r²SCAN gives spinel cadmium indium selenide an optical dielectric constant calculated with r2SCAN of 8.00.

r²SCAN predicts that Cd2 Li3 O6 Sb1 (space group C2/m, monoclinic) has an optical dielectric constant calculated with r2SCAN of 3.69.

When ZnGeP2 (chalcopyrite, I-42d) is measured, the electronic permittivity is 10.07. r²SCAN gives zinc germanium phosphide (ZnGeP₂) (space group P4̄m2, tetragonal) an optical dielectric constant calculated with r2SCAN of 11.07.

r²SCAN gives γ-Ca2SiO4 (space group Pnma) an optical dielectric constant calculated with r2SCAN of 2.82.

r²SCAN gives CeTh7O16 (space group R-3m) an optical dielectric constant calculated with r2SCAN of 4.80.

r²SCAN predicts that K6CdAs2Se (space group R-3m) has an optical dielectric constant calculated with r2SCAN of 4.04.

r²SCAN predicts that As1 Cd11 H1 Li18 S39 Sn9 (space group P1, triclinic) has an optical dielectric constant calculated with r2SCAN of 4.63.

r²SCAN predicts that hexagonal perovskite Ba₅Ta₄O₁₅ has an optical dielectric constant calculated with r2SCAN of 4.40.